DFT results

BaAuO2 [R-3m], (10-10) face, 10.9 Å film by r2SCAN -> near-Fermi-level density of states (DOS, window half-width ≈ 0.2 eV) 1.553 states/eV per atom
ordered Mg0.5Hg0.5Se [P1], Li incorporated on the Hg sublattice (LiHg) (site 1 of 2), 1 in 8 by r2SCAN -> substitution energy E_sub -0.73 eV